First-principles data

formula, symmetry, system, method, remark, γ_surf [J/m²], expt.
TiTaSi2 (100), #71, 7.1 Å film, DFT-PBE, -, 1.98, -
GeSiO4 (100), #65, 15.3 Å film, MACE-MPA-0 (machine-learned potential), -, 1.13, -
TiGeO4 (010), #65, 16.3 Å film, MACE-MPA-0 (machine-learned potential), -, 0.82, -
TiWSi4, F222, "(110) surface, 4.0 Å film", MACE-MPA-0 (machine-learned potential), -, 2.23, -
ScInN2 (110), #123, 4.6 Å film, PET-MAD-S 1.6 (machine-learned potential), -, 1.09, -
β-CoAl (110), -, 6.0 Å film, DFT-PBE, -, 2.18, -
tetragonal AgInSe2 (110), -, 10.7 Å film, DFT-PBEsol, -, 0.33, -
FePt, R-3m, "(11-20) surface, 9.4 Å film", revPBE, doubtful: it includes the strain energy of another functional's geometry, 1.71, -
W2GeSi3 (010), #38, 4.6 Å film, PET-OMAD-S (machine-learned potential), -, 2.09, -
C54 TiSi2 (100), #70, 6.0 Å film, DFT-r2SCAN, doubtful: it includes the strain energy of another functional's geometry, 2.21, -
Nb4CN (010), #11, 9.3 Å film, DFT-r2SCAN, -, 2.99, -
Zn2SeTe, R3m, "(11-20) surface, 8.3 Å film", DFT-PBEsol, -, 0.32, -
GaSn (100), #119, 11.1 Å film, DFT (LDA), doubtful: it includes the strain energy of another functional's geometry, 0.47, -
Ti2CoAuGe2 (100), #31, 5.7 Å film, DFT-PBEsol, -, 1.87, -
WMo2 (110), #139, 11.1 Å film, PET-OMat-S (machine-learned potential), -, 2.94, -
Nb2O5 (010), #59, 12.9 Å film, r²SCAN+D3(BJ), -, 0.93, -
RhPb2 (101), #140, 6.6 Å film, PET-OMAD-S (machine-learned potential), -, 0.69, -
scheelite ZrGeO4 (001), -, 7.9 Å film, DFT-PBEsol, -, 1.08, -
In2GaAlN4 (11-20), #156, 5.1 Å film, DFT-PBE, -, 1.38, -
monoclinic AlNbO4 (100), #12, 17.4 Å film, vdW-DF-cx, doubtful: it includes the strain energy of another functional's geometry, 1.63, -
CoCuSi2 (100), #31, 6.8 Å film, DFT (LDA), doubtful: it includes the strain energy of another functional's geometry, 2.06, -
NbMoN2 (11-20), #156, 4.4 Å film, DFT-r2SCAN, -, 2.72, -
Cu (111), #225, 8.4 Å film, DFT-PBE, -, 1.33, "Cu (fcc, Fm-3m): mean surface energy = 1.7 J/m²"
CsAuBr3 perovskite, I4/mmm, "(100) surface, 11.9 Å film", revTPSS, doubtful: it includes the strain energy of another functional's geometry, 0.09, -
KLaHf2O6, I-42m, "(100) surface, 11.4 Å film", SevenNet-l3i5 (machine-learned potential), -, 0.99, -
tetragonal PtS (101), -, 9.0 Å film, DFT-PBE, doubtful: it includes the strain energy of another functional's geometry, 0.84, -
InGaAsSb (11-20), #156, 8.6 Å film, PET-OMat-S (machine-learned potential), -, 0.38, -
WC-type MoP (11-20), -, 8.0 Å film, DFT-PBEsol, doubtful: it includes the strain energy of another functional's geometry, 2.75, -
NaSbSeTe (11-20), #160, 6.3 Å film, DFT-PBEsol, -, 0.49, -
In2CuIrSn2 (11-20), #166, 6.7 Å film, DFT-PBE, doubtful: it includes the strain energy of another functional's geometry, 0.62, -
h-BN-type MgO (0001), -, 6.3 Å film, DFT-r2SCAN, doubtful: it includes the strain energy of another functional's geometry, 1.02, MgO (Fm-3m): mean surface energy = 1 J/m² (298 K)
C-type Lu2Si2O7 (110), -, 5.3 Å film, MACE-MPA-0 (machine-learned potential), -, 1.16, -